According to r2SCAN+rVV10, CrCsO₇V₂ (P2/c, monoclinic) (remark: the magnetic order is undecided) has a net spin moment of 0.27 μB/atom.